{"compound": "Sr₂Ir₃Sn₅", "space_group": "No. 72", "method": "r2SCAN", "electronic DOS at the Fermi energy [per eV per atom]": 0.43}
{"compound": "MnFeIrSi", "space_group": "No. 216", "method": "r2SCAN", "electronic DOS at the Fermi energy [per eV per atom]": 0.42}